Simulation summary

Within RPBE//rev-vdW-DF2, SiCl3CH3* → CH3* + SiCl3* on Co/Si-terminated CoSi2(110) (remark: a lower path, on which other bonds change too, may exist; the reactant is unbound in this method, so this means little) is found to have an activation barrier relative to the adsorbed reactant of 2.11 eV. A cadmium atom occupying a zinc lattice site (CdZn) in inverse spinel zinc orthostannate in P4122 (Wyckoff position 4c, coordinated by 4 O at an average distance of 1.99 Å) was studied in r²SCAN with HSE06 band edges, where its only stable charge state q equals 0.00 e. a near-interface oxygen vacancy in the Al2O3/In-terminated InP(001) stack (0.7 Å into the amorphous Al2O3 from interface 2, the lower cation-terminated (001) face of InP against Al2O3, at a site bonded to 2 Al + 1 In) was studied in HSE06 hybrid DFT (remark: one site in one model; shallow levels aren't counted; a lower structure may be missing), where its stable charge state q at E_F = E_V (InP) equals 2 e and its stable charge state at the CBM of InP equals 0.00 e. Within r2SCAN meta-GGA, substitutional Cd on the Ga site at a pure-edge threading dislocation (b = a) in GaN (gallium nitride) in P63mc (Burgers vector 1/3⟨11-20⟩, line along [0001], glide plane (1-100), core structure: 5/7 ring, one defect per 10.4 Å of line) (remark: not checked against measurements) is found to have a (0/-1) transition level above the bulk valence band maximum for the defect at the dislocation core of 1.28 eV and a Fermi level above the bulk VBM at which the defect in the bulk changes between charge states 0 and -1 of 0.22 eV. CH3CCH adsorbed on the Al/Ru-terminated RuAl(110) surface was studied in r²SCAN+rVV10//rev-vdW-DF2 (remark: the same calculation in rev-vdW-DF2 missed its lab check; the slab's lower magnetic state isn't used), where its adsorption energy ΔE_ads (exothermic negative) equals -3.35 eV and its E_form using CH4 gas and H2 gas as references equals 1.96 eV. Within r²SCAN+rVV10, wurtzite ZnS alloyed with Ca at 25% of the cation sites (unstressed, disorder represented by a single Zn36Ca12S48 quasirandom cell) is found to have an ECN(Zn) of 4.0, a mean interatomic distance from Zn to its bonded neighbors of 2.344 Å, an ECN(Ca) of 4.3, a mean interatomic distance from Ca to its bonded neighbors of 2.701 Å, an ECN(S) of 3.6 and a mean interatomic distance from S to its bonded neighbors of 2.386 Å. Within r²SCAN + T-matrix and Boltzmann transport, a titanium atom occupying a carbon lattice site (TiC) in 4H-silicon carbide (4H, Ti on the C(h) site, off-center (interstitial–vacancy-like), q = +1, 1 unpaired electron, 1×10²⁰ cm⁻³, no free-carrier scattering, direction-averaged) (remark: this method missed its lab check on dopants that give free carriers; the defect's scattering is probably a little low; leaves out scattering by the defect's spin or reorientation) is found to have a lattice contribution to the thermal conductivity at 200 K of 273 W/(m·K), a lattice contribution to the thermal conductivity at 400 K of 117 W/(m·K) and a lattice contribution to the thermal conductivity at 600 K of 80.9 W/(m·K). an O vacancy near the interface of Hf0.5Zr0.5O2/SiO2 on Si(001) (interface no. 4, lower (001) face of Si/amorphous SiO2, 1.3 Å from the interface into the SiO2, site coordinated by 2 Si) was studied in HSE06 hybrid DFT (remark: one site in one model; one charge is only metastable; this method missed its lab check), where its defect level (+2/0) above E_V of silicon equals -0.37 eV, its CTL (+2/0) depth below the Si CBM equals 1.49 eV, its (+2/0) charge transition level above the VBM of amorphous Hf0.5Zr0.5O2 equals 2.92 eV, its depth of the (+2/0) defect level below the conduction band edge of amorphous Hf0.5Zr0.5O2 equals 2.39 eV, its (+2/0) charge transition level above the VBM of amorphous SiO2 equals 3.43 eV and its depth of the (+2/0) defect level below the conduction band edge of amorphous SiO2 equals 4.04 eV. the reaction CH3NC(CH3)(O)NCH3* → Me-amd* + O* on Co(0001) (Me-amd: N,N'-dimethylacetamidinate) was studied in harmonic transition-state theory on RPBE//rev-vdW-DF2, where its log10 of the forward rate coefficient in s⁻¹ at 200 °C equals 11.8, its log10 of the forward rate coefficient in s⁻¹ at 300 °C equals 12.1, its log10 of the forward rate coefficient in s⁻¹ at 400 °C equals 12.4 and its log10 of the reverse rate constant in s⁻¹ at 300 °C, per site at unit coverages equals -2.1. the first transition state in the aqueous cleavage of the Si-O bond of SiF3-OSi(OH)3 (a cluster model of SiO2) by acid hydrolysis with H3O⁺ (no further explicit waters, etchant at 1 mol/L, associative path; at this point: Si-O forms and H transfer) was studied in ωB97M-V/SMD//B3LYP-D4, where its Wiberg bond index of the Si–O bond to the leaving group equals 0.58, its IAO partial charge of the central Si equals 2.15 e, its partial charge on the leaving oxygen from intrinsic atomic orbital analysis equals -0.83 e and its forming-bond Si–O Wiberg index equals 0.15. The band of the O-H stretch of hydrogen-bonded OH bonded to two Al (one mode per cell) at the reacting site after the step O-H* + RuCp2 → O-Ru(C5H5)* + CpH on hydroxylated α-Al2O3(0001) with a bridging OH density of 15.3 nm⁻² (computational cell 1.4 nm² in area) was studied in rev-vdW-DF2 (remark: the product may have lower forms), where its bond length averaged over the stretching bonds equals 0.973 Å. Within DFT-LDA, tetragonal (P42/nmc) Hf0.75Zr0.25O2 with Ge on 6.25% of the cation sites (stress-free, one quasi-random Hf23Zr7Ge2O64 cell) (remark: the same calculation in r2SCAN+rVV10 missed its lab check) is found to have an E − E_Pca2_1 of 4.6 meV per formula unit. Within ωB97M-V//ωB97X-D3(BJ), the gas-phase reaction Ru(EtCp)(dmpd) + Si(NH2)4 → Ru(dmpd)(NH2) + Si(NH2)3(cyclo[C(CH2CH3)CHCHCHCH]) (second reactant: a molecular model of an amino group; surface modeled: silicon nitride; dmpd: 2,4-dimethylpentadienyl) (remark: not checked against measurements) is found to have a H(products) − H(reactants) at 298 K of 312.5 kJ/mol, a reaction Gibbs energy Δ_rG at 100 °C and 1 bar of 292.1 kJ/mol, a reaction Gibbs energy Δ_rG at 200 °C and 1 bar of 287.2 kJ/mol, a reaction Gibbs energy Δ_rG at 300 °C and 1 bar of 282.3 kJ/mol and a reaction Gibbs energy Δ_rG at 400 °C and 1 bar of 277.6 kJ/mol. Within TASK on r²SCAN geometries, Sn-substituted AlAs (F-43m, 1.56% Sn occupancy on the Al site, 3.4×10²⁰ cm⁻³) (periodic charge-neutral doping, pristine r2SCAN lattice constants, SOC not included) (remark: not checked against measurements; one dopant per cell can't show mixed charge states; dopant states pin the Fermi level, so the carrier count is an estimate) is found to have a number of free electrons per dopant atom of 0.22. Within HSE06 hybrid DFT, Cl on O's site next to Ta on Zr's site in monoclinic ZrO2 in P21/c (charge +1, spin 1/2, on the O site with 3 Zr at a mean 2.09 Å, about C1 symmetry, nucleus: Zr with 7 O at 2.04 to 2.25 Å, 3.34 Å from the atom with the most spin) (remark: not checked against measurements) is found to have a quadrupole interaction constant eQV_zz/h for zirconium-91 of -26.8 MHz and a quadrupole asymmetry parameter of 0.24. the cleavage of the Si–N bond of the silicon nitride cluster model Si(NH2)3-NH2 by HF in aqueous solution (microsolvated with 1 extra H2O, 1 mol·L⁻¹ etchant, associative (via adduct)) was studied in PBE0-D3(BJ)/SMD//B3LYP-D4 (remark: this method missed its lab check; the change with temperature is unreliable; ωB97M-V's Si-N barriers are far below those from measured etch rates), where its common logarithm of the transition-state theory (TST) rate per bond per second in 1 molar etchant at 80 °C equals 9.3.